DFT results

RbMnVCl₆ in No. 149 by r²SCAN+rVV10 => magnetic moment per atom 0.78 μB per atom
Cu₂TeCl₆, free-standing 2D crystal by r²SCAN-L => valence band maximum below the vacuum level 5.92 eV
Nb₄Mn₄Ni₄AlGa₃ in No. 215 by LDA => formation energy from the elements -0.23 eV atom⁻¹
Ta₂TiC₃ in No. 164, neutral Ta-on-Ti antisite (Ta_Ti), 48 atoms per supercell by r²SCAN+SOC => N(E) within ~0.4 eV of EF 0.303 states/eV per atom
Ba₄PbAt₄ in No. 12, (001) face, 10.6-Å-thick slab by PBEsol => valence band maximum below the vacuum level 3.23 eV
La3PSe2 in Immm, (001) surface, 6.4 Å film by HSE06 => N(E) within ~0.2 eV of EF 0.291 states/eV per atom
Ta₈Pt in No. 69, (001) face, 13.6-Å-thick slab by HSE06 (remark: doubtful: it includes the strain energy of another functional's geometry) => specific surface energy 3.06 J m⁻²
LaMoN₃ in No. 11 by HSE06 => conduction-band effective mass 0.93 m_0
CoNi₄Cu₃ in No. 10, neutral vacancy on the Ni sublattice (V_Ni) (next to 4 Co, 2 Cu and 6 Ni), 32-atom cell, μi = μi(pure element) by HSE06 (remark: doubtful: it includes the strain energy of another functional's geometry) => formation energy 0.33 eV
Ba₂Pt₄NiGe₃ in No. 115, neutral Ni-on-Ge antisite (Ni_Ge) (4-fold site), 30 atoms per supercell by PBEsol => N(E) within ~0.4 eV of EF 0.740 states/eV per atom
TaW₂MoP₄ in No. 156, Bi atom occupying a W lattice site (Bi_W) (site 1 of 2), 1 out of 8 by PBEsol+DMFT => highest long-lived on-site d-electron moment in the paramagnetic (PM) phase 0.082 μB, largest instantaneous d-electron local moment 1.734 μB
InAlBP₃ in No. 31 by LDA => hole effective mass (harmonic mean over directions) 0.284 m_0
Pd₂Au₅Ag in No. 55, Cd atom occupying an Au lattice site (Cd_Au) (site 1 of 3), 1 out of 20 by vdW-DF2 => N(E) within ~0.4 eV of EF 0.345 states/eV per atom
Sc₂ZrNi₄Si₄ in No. 71, Ga atom occupying a Si lattice site (Ga_Si) (6-fold site), 1 out of 16 by r2SCAN => N(E) within ~0.4 eV of EF 0.503 states/eV per atom
ScW in No. 129, (001) face, 7.5-Å-thick slab by PBEsol => N(E) within ~0.2 eV of EF 0.797 states/eV per atom
CaLaRh₄In₂ in No. 187, (112̄0) face, 11.3-Å-thick slab by BEEF-vdW => computed electronic band gap 0.00 eV
W₃Mo in No. 12, neutral vacancy on the W sublattice (V_W) (site 2 of 3), 32 atoms per supercell by r2SCAN => mean outward relaxation of the nearest neighbours around the defect -0.016 Å, largest atomic shift in the host crystal 0.038 Å
GeTe₂ in No. 122, (110) face, 20.5-Å-thick slab by r2SCAN => valence band maximum below the vacuum level 5.02 eV
Ti₂Ta₂Nb₂C₃ in No. 12, (001) face, 7.2-Å-thick slab by r2SCAN => N(E) within ~0.2 eV of EF 0.794 states/eV per atom
FeCoPt₄Ni₄ in No. 99 by EAM (force field) (remark: doubtful: it relaxed to a cell whose proportions differ from the given one's by over 8%) => V/N 12.2 Å³/atom
Ti₅TaC₅ in No. 2, neutral vacancy on the C sublattice (V_C) (site 3 of 3), 33-atom cell, μi = μi(pure element) by HSE06 (remark: doubtful: it includes the strain energy of another functional's geometry) => formation energy 1.24 eV
NiAu₄Cu₃Sn₄ in No. 47, neutral Sn-on-Cu antisite (Sn_Cu) (site 3 of 3), 24 atoms per supercell by r²SCAN+SOC => N(E) within ~0.4 eV of EF 0.361 states/eV per atom
Hf₂Au₃ in No. 129 by PBEsol => V/N 18.3 Å³/atom
Cr4AlTe8 in F-43m, (001) surface, 5.5 Å film by PBEsol => N(E) within ~0.2 eV of EF 0.557 states/eV per atom, spin polarization near EF 99.08 %, maximum atom-resolved spin moment 2.872 μB
Ga2AlAs3 in I-4m2, Si substituting for Ga, under -1.2% of biaxial strain in the (001) plane, 1 in 10 by SevenNet-0 (machine-learned potential) => energy of substitution 0.65 eV
Ru₂Ge₃ in No. 116, Mo atom occupying a Ge lattice site (Mo_Ge) (5-fold site), 8.33% Mo doping by r2SCAN => computed E_LUMO − E_HOMO 0.015 eV
Cd₄MnS₄Se in No. 82, (100) face, 13.8-Å-thick slab by HSE06 => mean NN distance 2.450 Å, extent of the slab's atomic coordinates along the surface normal 13.36 Å, minimum atomic pair distance r_min 2.325 Å
Pb4S2SeTe in C2/m, (100) surface, 14.0 Å film by r2SCAN => electron affinity 4.07 eV
TaTi₂Cr₃P₃ in No. 38 by PET-OMat-S (machine-learned potential) => Hill shear modulus 136.5 GPa, E_Hill 336.5 GPa, largest normal-mode wavenumber at the simulation cell's Brillouin-zone center 434.6 cm^-1, mixing enthalpy with respect to P6̄2m TaCrP and P6̄2m TiCrP -14.33 meV per atom, Poisson's ratio (Hill) 0.233, polycrystalline P-wave velocity 7.223 km s⁻¹
Cd₃Hg₂SeTe₄ in No. 44, (100) face, 6.8-Å-thick slab by HSE06 => computed lowest direct bandgap 1.708 eV
Ba2Ca2MnCoN4 in Cm by BEEF-vdW => magnetic moment per atom 0.35 μB per atom
Pt₂Te in No. 194, (0001) face, 8.7-Å-thick slab by r2SCAN => mean NN distance 2.626 Å, extent of the slab's atomic coordinates along the surface normal 7.189 Å, minimum atomic pair distance r_min 2.603 Å